- LiCd5Ag6Sn4 (Fmm2): DFT (PBE) average distance d_avg from Cd to the 12 nearest atoms 3.135 Å